Calculated properties

Within PBEsol, at the ground state's structure, Y3O4Br in No. 63 is found to have an estimated depth of Ce³⁺'s 5d level below the conduction band of 0.18 eV.
Within r2SCAN meta-GGA, RhZr3 in No. 121 is found to have an elongation of the equilibrium shape of 1.02, a flatness of the equilibrium shape of 1, a share of the equilibrium shape on its main form of face of 20 %, a mean surface energy of the equilibrium shape of 1.744 J/m², a formation energy of a 5 nm particle of -0.167 eV per atom and a sphericity of the equilibrium shape of 0.98.
Within r2SCAN meta-GGA, Al4IrCaSi2 in No. 123 is found to have a shear modulus of 59 GPa and a Young's modulus of 148 GPa.
ScTaC in Pmmn was studied in r2SCAN meta-GGA, where its bulk modulus equals 135 GPa.